Simulation summary

We ran DFT-r2SCAN on Cs2TaF7 in P1 and found that its magnetic moment is 0.00 μB/atom.
When cubic HfZn3 in #221 is calculated with DFT-r2SCAN, the magnetic moment is 0.00 μB/atom.
When orthorhombic RuSiV in #62 is calculated with DFT-r2SCAN, the magnetic moment is 0.00 μB/atom.
We ran r2SCAN+D4 on monoclinic Bi3F13I2Sb2 in #9 and found that its magnetic moment is 0.00 μB/atom.
We ran OFR2 on VMo2Si6 in C222 and found that its magnetic moment is 0.00 μB/atom.
When C2InZr3 MAX phase is calculated with DFT-r2SCAN, the magnetic moment is 0.00 μB/atom.
When tetragonal FI2KSr in #129 is calculated with optB86b-vdW, the magnetic moment is 0.00 μB/atom.
We ran r2SCAN+rVV10 on monoclinic AgAlF6 in #12 and found that its magnetic moment is 0.00 μB/atom.
When CuZnGeO4 in P4122 is calculated with r2SCANh, the magnetic moment is 0.00 μB/atom.
When triclinic CuO6Y3 in #2 is calculated with DFT-r2SCAN, the magnetic moment is 0.00 μB/atom.
We ran r2SCAN+rVV10 on monoclinic Bi3S2Se2 in #12 and found that its magnetic moment is 0.00 μB/atom.
When trigonal ordered Ge0.125Si0.875O2 in #152 is calculated with DFT-r2SCAN, the magnetic moment is 0.00 μB/atom.
When MoNiPd in Pmmn is calculated with DFT-r2SCAN, the magnetic moment is 0.00 μB/atom.
We ran DFT-r2SCAN on orthorhombic CuKS3Zr in #63 and found that its magnetic moment is 0.00 μB/atom.
When Na2PtCuSn2 in P3m1 is calculated with DFT-r2SCAN, the magnetic moment is 0.00 μB/atom.
When tetragonal AuO32Sr16TaTi6 in #123 is calculated with DFT-r2SCAN, the magnetic moment is 0.00 μB/atom.
When monoclinic Al15In16MoSb31Te in #8 is calculated with r2SCAN+rVV10, the magnetic moment is 0.00 μB/atom.
When tetragonal HfRaS3 in #140 is calculated with r2SCAN+rVV10, the magnetic moment is 0.00 μB/atom.
We ran HSEsol on monoclinic Br32Li8OsSn11 in #12 and found that its magnetic moment is 0.00 μB/atom.
We ran DFT-r2SCAN on trigonal HfO6TeZn in #149 and found that its magnetic moment is 0.00 μB/atom.
When tetragonal ordered Mg0.5Cd0.5Te in #122 is calculated with HSEsol, the magnetic moment is 0.00 μB/atom.
When Sc6Se5S in C2/m is calculated with DFT-r2SCAN, the magnetic moment is 0.00 μB/atom.
When cubic Os2TaZr in #225 is calculated with r2SCAN+rVV10, the magnetic moment is 0.00 μB/atom.
When trigonal CsHf2N6YZr2 in #164 is calculated with DFT-PBEsol, the magnetic moment is 0.00 μB/atom.
We ran MS2 on tetragonal B2Nb3 in #127 and found that its magnetic moment is 0.00 μB/atom.
We ran DFT-r2SCAN on orthorhombic CuIrNi6 in #65 and found that its magnetic moment is 0.57 μB/atom.
We ran r2SCAN+D4 on SbSe2 in C2/m and found that its magnetic moment is 0.00 μB/atom.
We ran DFT-HSE06 on cubic AcAlO6SrTi in #216 and found that its magnetic moment is 0.00 μB/atom.
We ran DFT-HSE06 on monoclinic O30S19SeZr25 in #5 and found that its magnetic moment is 0.00 μB/atom.
We ran r2SCAN+U on Cr7IrNb8O32 in P-1 (remark: the magnetic order is undecided) and found that its magnetic moment is 0.06 μB/atom.
We ran r2SCAN+rVV10 on monoclinic As8Bi4O17 in #7 and found that its magnetic moment is 0.00 μB/atom.
We ran DFT-r2SCAN on tetragonal HfN4Zr4 in #87 and found that its magnetic moment is 0.00 μB/atom.